Calculated properties

r2SCAN predicts that RbLiBeF4 (space group I-4) has an average volume per atom of 14.5 Å3/atom.
r2SCAN+U+rVV10 fit to orders, mean field gives cubic NiThO3 (space group Pm-3m, #221) a molecular-field Néel point (fit to ordered spin states) of 953 K.
HSE06 predicts that cubic ordered Cs0.25K0.75F (space group I-43m, #217) has a calculated VBM–CBM gap of 7.68 eV.
r2SCAN linear response, Monte Carlo predicts that monoclinic KMnHO (space group Cc, #9) (transition: Néel) has a Néel temperature from linear-response theory of 354 K.
r2SCAN+rVV10 predicts that monoclinic Tl2Cd3Te4 (space group C2/c, #15) has a rigidity modulus of 10.1 GPa and a Young modulus of 27 GPa.
r2SCAN gives BaTiFeH6 (space group P-6m2) (remark: the magnetic order is undecided) a net spin moment of 0.00 μ_B/atom.
r2SCAN with independent particles and HSE06's gap, at 589 nm predicts that rhombohedral SnP7 (space group R-3, #148) (gap: HSE06, wavelength: 589, thickness: 500) has a refractive index at 589 nm (for photon energies below the direct gap) of 3.15 and a double refraction at 589 nm (if that is longer than the direct-gap wavelength) of 0.252.
r2SCAN gives tetragonal Mn6Pt9Zn2Ga2 (space group P4mm, #99) an average volume per atom of 15.0 Å3/atom.